[r2SCAN meta-GGA] Al1 Ni1 (Pm-3m, cubic), freestanding (111) thin film (t = 1.07 nm), 13 atomic layers, both faces Al-terminated, with 7.1 N atoms/nm² adsorbed in an ordered layer on the top face, 300 K, current along [10-1], by projection on atomic spheres: G_layer/G_total (ballistic, layer 6 from the top, Ni) = 14.3 %, G_layer/G_total (ballistic, layer 7 from the top, Al) = 1.4 %, G_layer/G_total (ballistic, layer 8 from the top, Ni) = 16.8 %, G_layer/G_total (ballistic, layer 9 from the top, Al) = 1.2 %, G_layer/G_total (ballistic, layer 10 from the top, Ni) = 14.9 %, G_layer/G_total (ballistic, layer 11 from the top, Al) = 1.5 %
[r2SCAN meta-GGA] Pd2 Si1 (P-62m, hexagonal), freestanding 0.96-nm-diameter nanowire oriented along the [0001] direction, 18 atoms per repeat, as Pd12Si6, 300 K, current along the wire, by projection on atomic spheres: ballistic conductance projected onto the under-coordinated atoms, normalised to the total = 70.0 %
[r2SCAN meta-GGA] Ir (Fm-3m, cubic), freestanding (111) thin film (t = 3.11 nm), 14 atomic layers, with 7.8 H atoms/nm² adsorbed in an ordered layer on the top face, 300 K, current along [10-1], by projection on atomic spheres: fraction of the ballistic conductance carried by the adsorbed H atoms = 0.0 %, relative contribution of atomic layer 1 from the top to the ballistic conductance = 7.1 %, relative contribution of atomic layer 2 from the top to the ballistic conductance = 6.6 %, relative contribution of atomic layer 3 from the top to the ballistic conductance = 6.3 %, relative contribution of atomic layer 4 from the top to the ballistic conductance = 6.8 %, relative contribution of atomic layer 5 from the top to the ballistic conductance = 7.0 %
[r2SCAN meta-GGA] W (Im-3m, cubic), freestanding (100) thin film (t = 3.01 nm), 19 atomic layers, 300 K, current along [001], by projection on atomic spheres: relative contribution of atomic layer 1 from the top to the ballistic conductance = 16.2 %, relative contribution of atomic layer 2 from the top to the ballistic conductance = 3.1 %, relative contribution of atomic layer 3 from the top to the ballistic conductance = 6.2 %, relative contribution of atomic layer 4 from the top to the ballistic conductance = 3.2 %, relative contribution of atomic layer 5 from the top to the ballistic conductance = 3.8 %, relative contribution of atomic layer 6 from the top to the ballistic conductance = 3.9 %
[r2SCAN meta-GGA] Ni1 Si2 (Fm-3m, cubic), freestanding 1.97-nm-diameter nanowire oriented along the [110] direction, 89 atoms per repeat, as Ni30Si59, 300 K, current along the wire, by projection on atomic spheres (remark: the k-mesh may miscount a channel): ballistic conductance projected onto the under-coordinated atoms, normalised to the total = 60.0 %
[r2SCAN meta-GGA] CoSi2 (Fm-3m), free-standing 0.75 nm thick (110) film, 4 atomic layers, with 5 H atoms/nm² adsorbed in an ordered layer on the top face, 300 K, current along [1-10], by projection on atomic spheres: fraction of the ballistic conductance carried by the adsorbed H atoms = 0.3 %, fraction of the ballistic conductance carried by layer 1 from the top (Co/Si) = 25.5 %, fraction of the ballistic conductance carried by layer 2 from the top (Co/Si) = 19.4 %, fraction of the ballistic conductance carried by layer 3 from the top (Co/Si) = 20.7 %, fraction of the ballistic conductance carried by layer 4 from the top (Co/Si) = 34.1 %
[r2SCAN meta-GGA] Mo1 Si2 (I4/mmm, tetragonal), freestanding (001) thin film (t = 0.78 nm), 6 atomic layers, both faces Si-terminated and cut 1.29 Å above the next Mo layer, with 9.7 N atoms/nm² adsorbed in an ordered layer on the top face, 300 K, current along [010], by projection on atomic spheres: G_layer/G_total (ballistic, layer 6 from the top, Si) = 10.0 %
[GGA-PBEsol] Co (P63/mmc, hexagonal), freestanding 0.87-nm-diameter nanowire oriented along the [2-1-10] direction, 14 atoms per repeat, 300 K, current along the wire, by projection on atomic spheres: ballistic conductance projected onto the under-coordinated atoms, normalised to the total = 75.0 %
[r2SCAN meta-GGA] Ni1 Si1 (Pnma, orthorhombic), freestanding (010) thin film (t = 1.17 nm), 7 atomic layers, with 3.5 H atoms/nm² adsorbed in an ordered layer on the top face, 300 K, current along [100], by projection on atomic spheres: fraction of the ballistic conductance carried by the adsorbed H atoms = 0.2 %, fraction of the ballistic conductance carried by layer 1 from the top (Ni/Si) = 15.6 %, fraction of the ballistic conductance carried by layer 2 from the top (Ni/Si) = 12.5 %, fraction of the ballistic conductance carried by layer 3 from the top (Ni/Si) = 12.8 %, fraction of the ballistic conductance carried by layer 4 from the top (Ni/Si) = 12.7 %, fraction of the ballistic conductance carried by layer 5 from the top (Ni/Si) = 12.7 %
[r2SCAN meta-GGA] Co1 Si1 (P213, cubic), freestanding (100) thin film (t = 1.1 nm), 20 atomic layers, both faces Co/Si-terminated and cut 0.87 Å above the next Co/Si layer, with 5.2 H atoms/nm² adsorbed in an ordered layer on the top face, 300 K, current along the more conductive in-plane <100> axis, by projection on atomic spheres (remark: magnetic here, unlike the bulk, perhaps spuriously; functionals differ widely on its moments): G_layer/G_total (ballistic, layer 12 from the top, Co) = 7.5 %, G_layer/G_total (ballistic, layer 13 from the top, Co) = 7.8 %, G_layer/G_total (ballistic, layer 14 from the top, Si) = 0.8 %, G_layer/G_total (ballistic, layer 15 from the top, Si) = 0.7 %, G_layer/G_total (ballistic, layer 16 from the top, Co) = 7.8 %, G_layer/G_total (ballistic, layer 17 from the top, Co) = 17.9 %
[r2SCAN meta-GGA] Al1 Ru1 (Pm-3m, cubic), freestanding (110) thin film (t = 2.95 nm), 14 atomic layers, with 7.9 N atoms/nm² adsorbed in an ordered layer on the top face, 300 K, current along [001], by projection on atomic spheres (remark: magnetic here, unlike the bulk, perhaps spuriously; functionals differ widely on its moments): fraction of the ballistic conductance carried by the adsorbed N atoms = 2.2 %, fraction of the ballistic conductance carried by layer 1 from the top (Al/Ru) = 5.9 %, fraction of the ballistic conductance carried by layer 2 from the top (Al/Ru) = 4.3 %, fraction of the ballistic conductance carried by layer 3 from the top (Al/Ru) = 5.6 %, fraction of the ballistic conductance carried by layer 4 from the top (Al/Ru) = 7.9 %, fraction of the ballistic conductance carried by layer 5 from the top (Al/Ru) = 7.8 %